DFT results

crystal & space group & system & theory & remark & result \\
\hline
HfZr7Fe2Ni2As4 & Cm & - & HSE06 & doubtful: it includes the strain energy of another functional's geometry & energy of formation -0.71 eV per atom \\
CrNi5 & P-62m & (10-10) surface, 3.7 Å film & PBEsol+DMFT & - & largest lasting moment of a d shell in the paramagnet 3.711 μB; largest instantaneous moment of a d shell 3.908 μB \\
H$_6$AlO$_4$I & C2/c & Sn-on-Al substitution, 1-in-4 replacement & LDA & - & net spin moment of the cell 1 μB; largest spin moment on one atom 0.640 μB \\
GaRhVTi & F$\bar{4}$3m & - & PBEsol & - & density of states within about 0.2 eV of the Fermi level 0.268 states/eV per atom; mean Fermi velocity 2.075 10⁵ m/s; spin polarisation near the Fermi level -69.12 %; shear modulus (Hill average) 91.78 GPa; Young's modulus (Hill average) 235.6 GPa; elastic constant C11 267.3 GPa \\
KB3S5 & P1 & As substituting for S (site 2 of 5), 1 in 20 & r2SCAN & - & lattice constant a 5.475 Å; lattice constant b 6.049 Å; lattice constant c 6.268 Å; mean distance from the doped site to its 2 nearest neighbours 2.005 Å; change in volume per atom 1.701 % \\
SrBa$_2$S$_3$ & - & slab cut parallel to the (100) plane, t$_{film}$ ≈ 11 Å, surface ∥ parent {110}_cubic, outermost Ba → Ra & HISS & - & ionization potential 4.39 eV \\
Ca2Cu4Si3P & P4mm & neutral Si-on-P antisite, 40-atom cell, from the pure elements & PBEsol & - & defect formation energy 0.70 eV \\
ZnY$_6$Se$_5$ & C2/m & neutral Zn self-interstitial, 36-atom supercell, elemental reference states & BEEF-vdW & doubtful: it includes the strain energy of another functional's geometry & defect formation energy 2.97 eV \\
Ni$_2$RhSc$_4$ & R$\bar{3}$m & - & PBEsol & - & energy of formation -0.54 eV per atom \\
brownmillerite-type Al$_2$Ca$_2$O$_5$ & - & Ce-on-Ca substitution, 1-in-8 replacement & HISS & doubtful & theoretical widest gap near the Fermi level 2.748 eV \\
Al$_3$NiHf$_2$ & P6$_3$/mmc & - & r2SCAN & - & lattice constant a 5.221 Å; lattice constant c 8.164 Å \\
Co2PtCu12Al & C2/m & neutral Al-on-Co antisite, 32-atom cell, from the pure elements & PBEsol & - & defect formation energy -1.53 eV \\